{"compound": "TaWMo2P4", "space_group": "Cm", "system": "+2% (100) biaxial strain", "method": "DFT-PBE", "lattice constant a [Å]": 8.511, "lattice constant b [Å]": 3.321, "c lattice constant [Å]": 8.769, "calculated density [g cm⁻³]": 9.200, "mean nearest-neighbour (NN) spacing [Å]": 2.466, "shortest Mo–X distance (X in the first shell) [Å]": 2.459}